Computed values

[HSE06 on r2SCAN geometries] amorphous InGaZnO4 (cooled at 3 K/ps), O atom (neighbours Zn at 1.91 Å (which has 4 O), Zn at 1.93 Å (4 O), In at 2.12 Å (5 O); H at 2.28 Å; 2.28 Å from the defect) at interstitial H (charge 0; as H on metal; nearest metals Zn at 1.7 Å, In at 2.4 Å, Ga at 2.5 Å, Ga at 2.6 Å and In at 3.0 Å) (remark: a learned potential made the glass; this form is never the stable one in HSE06): Ns↑ − Ns↓ in the atom's PAW sphere = 0.006 electrons, p contribution to the atom's net spin in its projector augmented-wave (PAW) sphere = 0.173 electrons